First-principles data

r2SCAN on HSE06 geometries predicts that a pair made of substitutional Ga and substitutional Ga in diamond cubic elemental silicon (charge -1, spin 1/2, about D3d symmetry, nucleus: Si with 4 Si at 2.36 Å, 6.54 Å from the atom with the most spin, mean of 6 alike) (remark: the isotropic part lacks core polarization) has an isotropic hyperfine constant a(²⁹Si) of -0.64 MHz and a ²⁹Si dipolar hyperfine coupling T (A∥ = a_iso + 2T) of -0.45 MHz.